First-principles data

When one impact of a neutral 35 eV Ar atom on NH2- and NH-terminated a-Si3N4 (rearranged structure) (normal incidence, impact line 1.12 Å from a N atom 4.2 Å below the top and 0.41 Å from a Si atom 5.2 Å below the top, slab at 0 K) is calculated with r²SCAN molecular dynamics (remark: one trajectory, not a mean; a learned potential made the glass), the maximum recoil energy of any H target atom is 0.53 eV.